Computed values

Crystal	Space group	Case	Theory	Remark	Result
ordered Ga₀.₂Al₀.₈P	Imm2, orthorhombic	Ga-site vacancy, under the most favorable growth conditions for the defect	r2SCAN with HSE06 band edges	further charges may be stable	defect formation energy ΔHD,q (q = +3, EF = EV) 1.04 eV; defect formation energy ΔHD,q (q = +2, EF = EV) 1.90 eV; defect formation energy ΔHD,q (q = +1, EF = EV) 2.60 eV; defect formation energy ΔHD,q (q = 0, EF = EV) 4.26 eV; defect formation energy ΔHD,q (q = -1, EF = EV) 4.81 eV; defect formation energy ΔHD,q (q = -2, EF = EV) 6.18 eV
BeGeP₂	I-42d, tetragonal	Be-on-Ge antisite, under the most favorable growth conditions for the defect	r2SCAN with HSE06 band edges	further charges may be stable	defect formation energy ΔHD,q (q = -1, EF = EV) 2.20 eV; defect formation energy ΔHD,q (q = -2, EF = EV) 2.46 eV
ordered GeSe₀.₈₇₅S₀.₁₂₅	P-1, triclinic	Ge-site vacancy, Wyckoff position 2i (0.33, 0.73, 0.63), at the chemical potential limit that most favours the defect	r2SCAN+rVV10 with HSE06 band edges	-	defect formation energy ΔHD,q (q = 0, EF = EV) 1.56 eV; defect formation energy ΔHD,q (q = -1, EF = EV) 1.60 eV; defect formation energy ΔHD,q (q = -2, EF = EV) 1.78 eV
InAlP2	P-4m2	In on Al's site, in the growth that favours it most	r2SCAN with HSE06 band edges	-	defect formation energy ΔHD,q (q = 0, EF = EV) -0.02 eV
Cd4Se3S	Pmn21	Eu on Cd's site, site 4b at 0.24 0.67 0.0, in the growth that favours it most	r2SCAN+rVV10 with HSE06 band edges	-	defect formation energy ΔHD,q (q = +1, EF = EV) 0.50 eV; defect formation energy ΔHD,q (q = 0, EF = EV) 1.16 eV
HgCdTe2	P3m1	interstitial H, in the growth that favours it most	r2SCAN+rVV10 with HSE06 band edges	-	defect formation energy ΔHD,q (q = +1, EF = EV) 1.07 eV; defect formation energy ΔHD,q (q = 0, EF = EV) 1.68 eV; defect formation energy ΔHD,q (q = -1, EF = EV) 2.87 eV
Bi₂Si₃O₉	P6₃/m, hexagonal	Si-site vacancy, under the most favorable growth conditions for the defect	r2SCAN with HSE06 band edges	-	defect formation energy ΔHD,q (q = -4, EF = EV) 15.39 eV
AgCuGa₂O₄	P-6m2, hexagonal	F on the O site, Wyckoff position 2g (0, 0, 0.18), chemical potential limit giving the lowest defect formation energy	r2SCAN with HSE06 band edges	-	defect formation energy ΔHD,q (q = +1, EF = EV) 0.25 eV; defect formation energy ΔHD,q (q = 0, EF = EV) 1.83 eV
Li₃DySb₂	P-3m1, trigonal	Cr on the Li site, Wyckoff 2d, x = 1/3, y = 2/3, z = 0.15, chemical potentials most favourable to this defect	r2SCAN with HSE06 band edges	-	defect formation energy ΔHD,q (q = 0, EF = EV) 0.47 eV
ordered Hg₀.₅Cd₀.₅O	C2/m, monoclinic	interstitial H atom, in equilibrium with the host's decomposition products	r2SCAN with HSE06 band edges	The perfect crystal gains by a distortion that a defect or a carrier set off in another calculation, so it is probably unstable at 0 K, and these numbers are for the undistorted form	defect formation energy ΔHD,q (q = +1, EF = EV) -0.53 eV; defect formation energy ΔHD,q (q = 0, EF = EV) 1.34 eV
Ba₄In₂Te₂Se₅	P4/mbm, tetragonal	Nd on the In site, under the most favorable growth conditions for the defect	r2SCAN+rVV10 with HSE06 band edges	further charges may be stable	defect formation energy ΔHD,q (q = +1, EF = EV) 1.09 eV; defect formation energy ΔHD,q (q = 0, EF = EV) 1.25 eV
ordered BeGe₀.₅Si₀.₅As₂	I-4, tetragonal	P on the Si site, under the most favorable growth conditions for the defect	r2SCAN with HSE06 band edges	-	defect formation energy ΔHD,q (q = +1, EF = EV) 0.32 eV; defect formation energy ΔHD,q (q = 0, EF = EV) 1.54 eV